Compound & Symmetry & Case & Method & Remark & Result \\
\hline
Y3PdZn3Si2 & P31m & neutral Si monovacancy, 27-atom simulation cell & mBEEF & - & mean density of states in a window of roughly ±0.4 eV centred on EF 0.423 states/eV per atom \\
Au5Ag2In6Sb2 & P1 & - & PBEsol & - & mean density of states in a window of roughly ±0.4 eV centred on EF 0.316 states/eV per atom \\
Ag5Al3 & C2/m & - & r2SCAN+SOC & - & mean density of states in a window of roughly ±0.4 eV centred on EF 0.234 states/eV per atom \\
eta-carbide Nb3Cr3C & - & W atom occupying a Cr lattice site (6-fold site), 1 in every 12 substituted & HSE06 & doubtful: the average over energy may be far from the value at the Fermi level itself, and can even change the other way & mean density of states in a window of roughly ±0.4 eV centred on EF 0.354 states/eV per atom \\
Ca2Ir5B4 & Fmmm & neutral Ir monovacancy (site 3 of 3), 44-atom simulation cell & OFR2 & - & mean density of states in a window of roughly ±0.4 eV centred on EF 0.320 states/eV per atom \\
TiMo3S2Te6 & Pm & Fe atom occupying a Mo lattice site (next to 2 S and 4 Te), 1 in every 6 substituted & r2SCAN+rVV10 & - & mean density of states in a window of roughly ±0.4 eV centred on EF 0.463 states/eV per atom; spin polarization near the Fermi level 14.44 %; net spin magnetic moment per cell 2.134 μB; max. atomic spin moment ms 2.821 μB \\
Sc4Ru3Co & I4/mmm & neutral H interstitial, 32-atom cell & PBEsol & - & mean density of states in a window of roughly ±0.4 eV centred on EF 0.803 states/eV per atom \\
Rb2NbCl6 & Fm-3m & Ta atom occupying a Nb lattice site, 1 in every 4 substituted & PBEsol & - & mean density of states in a window of roughly ±0.4 eV centred on EF 0.754 states/eV per atom \\
MnPt8 & I4/mmm & Co atom occupying a Pt lattice site (next to 1 Mn and 11 Pt), 1 in every 24 substituted & r2SCAN & - & mean density of states in a window of roughly ±0.4 eV centred on EF 0.953 states/eV per atom; spin polarization near the Fermi level 13.57 %; max. atomic spin moment ms 4.102 μB \\
La2Pd3AgP4 & P-4m2 & As atom occupying a P lattice site (site 3 of 3), x_As = 12.5% & HSE06 & - & mean density of states in a window of roughly ±0.4 eV centred on EF 0.243 states/eV per atom \\
La2FeAlC & P4/mmm & - & r2SCAN & - & mean density of states in a window of roughly ±0.4 eV centred on EF 0.732 states/eV per atom; spin polarization near the Fermi level 0.49 %; G_VRH 34.86 GPa; VRH Young's modulus 86.75 GPa; elastic tensor component C11 139.7 GPa; elastic tensor component C12 21.36 GPa \\
Au9CuIn2 & P4/mmm & - & r2SCAN & - & mean density of states in a window of roughly ±0.4 eV centred on EF 0.306 states/eV per atom \\
LaGa2 & Fd-3m & Pb substituting for Ga, 3.12% Pb & AM05 & - & mean density of states in a window of roughly ±0.4 eV centred on EF 0.574 states/eV per atom \\
θ-TaN & P-6m2 & H substituting for N, 12.5% H & r2SCAN & - & mean density of states in a window of roughly ±0.4 eV centred on EF 0.311 states/eV per atom \\
Co3CuAl4 & P2/m & - & PBEsol & - & mean density of states in a window of roughly ±0.4 eV centred on EF 0.556 states/eV per atom \\
In3Al4P4Sb3 & R3m & - & HSE06 & - & mean density of states in a window of roughly ±0.4 eV centred on EF 0.060 states/eV per atom \\
TiMo2Si2C5 & R3m & vanadium atom occupying a Ti lattice site, 1 in every 4 substituted & r2SCAN+SOC & - & mean density of states in a window of roughly ±0.4 eV centred on EF 0.360 states/eV per atom \\
MgRh2Zn3Si2 & P3m1 & - & TPSS & - & mean density of states in a window of roughly ±0.4 eV centred on EF 0.203 states/eV per atom \\
Ba3Mg2Al7 & C2/m & Cd atom occupying a Mg lattice site, 1 in every 6 substituted & AM05 & - & mean density of states in a window of roughly ±0.4 eV centred on EF 0.440 states/eV per atom \\
Sr2Ni4GeSi & P-3m1 & - & PBEsol & - & mean density of states in a window of roughly ±0.4 eV centred on EF 0.607 states/eV per atom \\
HfNb2V3N6 & P3m1 & - & PBEsol & - & mean density of states in a window of roughly ±0.4 eV centred on EF 0.381 states/eV per atom \\
Au9AgIn2 & P4/mmm & neutral native In interstitial, 24-atom simulation cell & PBEsol & - & mean density of states in a window of roughly ±0.4 eV centred on EF 0.311 states/eV per atom \\
Pd5AuAl6 & P2/m & - & HSE06 & - & mean density of states in a window of roughly ±0.4 eV centred on EF 0.223 states/eV per atom \\
MgRh4Se8 & F-43m & - & rMS-RPBEl & - & mean density of states in a window of roughly ±0.4 eV centred on EF 0.609 states/eV per atom \\